First-principles data

[the RPA on formation and cohesion (on r2SCAN's orbitals)] lithium tin fluoride LiSnF5 (C2/c) (remark: from white Sn): RPA formation energy = -2.78 eV atom⁻¹
[the RPA on formation and cohesion (on r2SCAN's orbitals)] CuBS2 (I-42d): RPA formation energy = -0.49 eV atom⁻¹, cohesive energy in the random-phase approximation = 4.07 eV atom⁻¹
[the RPA on formation and cohesion (on r2SCAN's orbitals)] geikielite (MgTiO3) (R-3) (remark: from hcp Ti): RPA formation energy = -3.19 eV atom⁻¹; vs experimental value: formation enthalpy -1572.6 kJ/mol (geikielite, 298.15 K)
[the RPA on formation and cohesion (on r2SCAN's orbitals)] MgO (Fm-3m): RPA formation energy = -3.07 eV atom⁻¹, cohesive energy in the random-phase approximation = 4.98 eV atom⁻¹; vs experimental value: formation enthalpy -601.7 kJ/mol (NaCl type, 298 K), cohesive energy 5.182 eV per atom (not a direct heat of vaporisation)